Q: What does r²SCAN+rVV10 give for a neutral missing sulfur atom (site 2 of 3) in Mo2S3Te in P3m1, No. 156 (supercell size: 24 atoms) (remark: doubtful)?
A: The net magnetic moment of the simulation cell (spin only) is 0.125 μ_B and the largest local magnetic moment (spin contribution) is 0.038 μ_B.

Q: What does LAK give for PbTi4P6O24 in R-3, No. 148?
A: The computed widest DOS gap near the Fermi level EF is 3.564 eV and the computed HOMO-LUMO gap is 3.564 eV.

Q: What does r2SCAN meta-GGA give for a neutral missing germanium atom (next to 2 Ge and 2 Si) in SiGe in I-4m2, No. 119 (supercell size: 30 atoms)?
A: The average outward displacement of the defect's nearest neighbors is -0.318 Å and the maximum change in position of a host atom is 0.456 Å.

Task: estimate the DFT (PBEsol) result for Pt substituting for Ru in NbRuAl2 in I-4m2 (1 in 8).
Answer: length of lattice vector a 3.913 Å, c-axis lattice parameter 7.852 Å, mean distance between the dopant and its 12 nearest neighbours 2.778 Å and atomic volume change ΔΩ/Ω0 0.631 %